First-principles data

| crystal | space group | system | theory | remark | surface energy σ [J m-2] |
|---|---|---|---|---|---|
| MnSi2Y2 | C2/m | (001) face | r²SCAN | - | 1.31 |
| ordered CsSe0.5S0.5 | P31m | (10-12) face | r²SCAN | - | 0.21 |
| tetradymite Bi14S8Te13 | R-3 | (0001) face | r2SCAN+rVV10 | - | 0.14 |
| Au2BaPt3 | P6/mmm | (11-21) face | r²SCAN | - | 1.23 |
| Ge3SbTe6 | P2_1/m | (10-1) face | r2SCAN+rVV10 | - | 0.25 |
| alpha-Fe6Ga5 | - | (100) face | r²SCAN | - | 1.71 |
| CsAu2Bi2 | P21/m | (013) surface | r2SCAN+rVV10 | - | 0.48 |
| Ag2HgSnSeS3 | Cm | (010) surface | r2SCAN+rVV10 | perhaps lowered by a distortion | 0.48 |
| Th2Tl | I4/mcm | (312) face | r²SCAN | - | 1.11 |
| Bi8La4Pd3 | P-4m2 | (001) face | r2SCAN+rVV10 | - | 0.76 |
| defect chalcopyrite In2Te4Zn | - | (100) face | r²SCAN | - | 0.38 |
| CdSnGeAsP | P1 | (010) surface | r2SCAN+rVV10 | may be polar | 0.88 |
| AsCZr3 | Cmcm | (021) face | r²SCAN | - | 1.98 |
| Al9Ca3Ni2 | Immm | (010) face, treated as non-magnetic | r2SCAN+rVV10 | - | 1.14 |
| Sc2FeIr5B2 | P4/mbm | (311) surface | r²SCAN | - | 2.40 |
| B2Pd5 | C2/c | (110) face | RPBE | - | 1.27 |
| Na2O5Te2 | C2/c | (001) face | r²SCAN | - | 0.28 |
| HoRh4Si2 | Pnma | (411) face | r²SCAN | - | 1.93 |
| ClCu2Se | I-42d | (103) face | r2SCAN+rVV10 | perhaps lowered by a distortion | 0.41 |
| Ag3AuCd | P2_1/m | (102) face | r²SCAN | - | 0.86 |
| monoclinic Li2ZrO3 | C2/c | (11-1) surface | r2SCAN+rVV10 | - | 1.31 |
| BCSc | P6_3/mmc | (11-24) face | r²SCAN | - | 1.98 |
| Cd2HgY | Cmcm | (001) face | r²SCAN | - | 0.83 |
| MgMoN2 | P6_3/mmc | (10-14) face | r²SCAN | - | 2.86 |